First-principles data

- MnPdGa₂ [P4/mmm]: DFT (PBEsol) cell volume per atom 13.5 Å^3/atom
- CsKCd₂Sb₂ [C2/m]: DFT (PBEsol) cell volume per atom 36.4 Å^3/atom
- Hf₃Ni₂SiGe₃ [Cm]: DFT (r2SCAN) cell volume per atom 15.7 Å^3/atom
- CaMnCl₄ [P2/m]: r²SCAN+rVV10 cell volume per atom 24.9 Å^3/atom
- Ba4Al3InSn4H4 [P3m1]: DFT (PBEsol) cell volume per atom 23.9 Å^3/atom
- AgMnSe₂ [P-3m1]: r²SCAN+rVV10 cell volume per atom 20.0 Å^3/atom
- ScAg₂Al₃ [P6/mmm]: DFT (r2SCAN) cell volume per atom 17.8 Å^3/atom
- IrNi₃Cu₂ [P-3m1]: MACE-MPA-0 (machine-learned potential) cell volume per atom 11.9 Å^3/atom